Computed values

compound	symmetry	system	functional	remark	result
Hf2RhAl3	R-3m	-	OFR2	-	DOS near EF (about ±0.2 eV) 0.731 states/eV per atom
PtIrFeV	Pmmm, #47	-	vdW-DF2	doubtful	DOS near EF (about ±0.2 eV) 0.668 states/eV per atom; average electron speed at the Fermi level 3.244 10⁵ m/s; spin polarisation near the Fermi level -70.25 %; maximum spin magnetic moment on a single atom 2.885 Bohr magnetons
CuAg₂Sr	R3m, #160	-	DFT (PBEsol)	-	DOS near EF (about ±0.2 eV) 0.390 states/eV per atom; average electron speed at the Fermi level 7.414 10⁵ m/s; Hill shear modulus 20.07 GPa; isotropic Young's modulus in the Voigt–Reuss–Hill (VRH) scheme 53.09 GPa; C11 102.6 GPa; C12 51.84 GPa
Al₂GaAs₃	Immm, #71	-	WC	-	DOS near EF (about ±0.2 eV) 0.471 states/eV per atom
TiPtAuLi	I-4m2	on the lattice of TiPtAuCu	AM05	doubtful: the average over energy may be far from the value at the Fermi level itself, and can even change the other way	DOS near EF (about ±0.2 eV) 0.460 states/eV per atom
PtNO₂F₆	Cmmm, #65	P = 3 GPa	DFT-LDA	-	DOS near EF (about ±0.2 eV) 0.716 states/eV per atom; spin polarisation near the Fermi level -49.52 %; maximum spin magnetic moment on a single atom 0.420 Bohr magnetons
Ga₂InAgLa	Imm2, #44	-	r²SCAN+SOC	-	DOS near EF (about ±0.2 eV) 0.242 states/eV per atom
SnAuSb	Pmn2₁, #31	-	r²SCAN+rVV10	-	DOS near EF (about ±0.2 eV) 0.358 states/eV per atom
Sc2B	P-3m1	on the lattice of Sc2C	r²SCAN+D3(BJ)	-	DOS near EF (about ±0.2 eV) 1.263 states/eV per atom; average electron speed at the Fermi level 2.307 10⁵ m/s
AlTi₂HfB	P4/mmm, #123	-	DFT (PBEsol)	-	DOS near EF (about ±0.2 eV) 0.581 states/eV per atom; Hill shear modulus 100.5 GPa; isotropic Young's modulus in the Voigt–Reuss–Hill (VRH) scheme 241.8 GPa; C11 312.4 GPa; C12 50.73 GPa; C13 39.14 GPa
Tl4BiSb3	I4/mmm	-	r²SCAN+D3(BJ)	doubtful: it relaxed to a cell whose proportions differ from the given one's by over 8%	DOS near EF (about ±0.2 eV) 0.381 states/eV per atom
AgSn2	Fm-3m	+0.8% biaxial strain in the (111) plane	WC	doubtful	DOS near EF (about ±0.2 eV) 0.531 states/eV per atom; average electron speed at the Fermi level 10.13 10⁵ m/s
TaIr2Cu	I4/mmm	-	r²SCAN+SOC	-	DOS near EF (about ±0.2 eV) 0.522 states/eV per atom; average electron speed at the Fermi level 5.015 10⁵ m/s
dihafnium sulfide	P6₃/mmc, #194	ε_biax = -2.4% in the (101̄0) plane	rSCAN	-	DOS near EF (about ±0.2 eV) 0.340 states/eV per atom
AlInYLa	F4̄3m, #216	-	SCAN+rVV10	-	DOS near EF (about ±0.2 eV) 0.432 states/eV per atom; average electron speed at the Fermi level 5.296 10⁵ m/s
YTi2Rh3	P4/mmm	on the lattice of YHf2Rh3	r²SCAN+SOC	-	DOS near EF (about ±0.2 eV) 0.815 states/eV per atom
Ag₂Ni₃Co	P2/m, #10	with the lattice vectors of CoNi₃Cu₂	PBEsol+SOC	-	DOS near EF (about ±0.2 eV) 1.024 states/eV per atom; maximum spin magnetic moment on a single atom 1.542 Bohr magnetons; largest absolute orbital contribution to an atom's magnetic moment 0.072 Bohr magnetons
Al₂Cu₃Y	Cmmm, #65	-	OFR2	-	DOS near EF (about ±0.2 eV) 0.383 states/eV per atom
CdPd₆Hf	P4/mmm, #123	with the lattice vectors of HfPd₆In	DFT-LDA	-	DOS near EF (about ±0.2 eV) 0.696 states/eV per atom
AuMgNaF₆	P312, #149	-	DFT (PBEsol)	doubtful: a missing or small moment may come from starting with too little spin, or none	DOS near EF (about ±0.2 eV) 1.135 states/eV per atom
NiLaSb	P6₃/mmc, #194	-	optB88-vdW	-	DOS near EF (about ±0.2 eV) 0.491 states/eV per atom
Fe₂Ir₂CaSrGe₄	C222, #21	-	DFT (PBEsol)	-	DOS near EF (about ±0.2 eV) 0.697 states/eV per atom; spin polarisation near the Fermi level -50.72 %; maximum spin magnetic moment on a single atom 0.847 Bohr magnetons
AlNb₃C	Pm3̄m, #221	-	LAK	-	DOS near EF (about ±0.2 eV) 1.302 states/eV per atom
HfCuN₂	P3m1, #156	-	SCAN+rVV10	-	DOS near EF (about ±0.2 eV) 0.857 states/eV per atom; average electron speed at the Fermi level 2.540 10⁵ m/s